DFT results

Crystal; Space group; System; Functional; Remark; Substitution energy E_sub [eV]
Cs₂Tl₃Br₅; C2/m, #12; In-for-Tl substitution (6-fold site), 1 of 9 replaced; GGA-PBEsol; -; 0.4
MgYSc₄; P4/mmm, #123; Hf-for-Y substitution, 1 of 4 replaced; HSE06; doubtful: it includes the strain energy of another functional's geometry; 0.3
ScZrRh2; P4/mmm; Ti substituting for Sc, 1 in 8; HSE06; -; 0.9
Cu5Si2S7; P1; Cd substituting for Cu (site 3 of 3), 1 in 10; PET-OMat-S (machine-learned potential); -; -0.5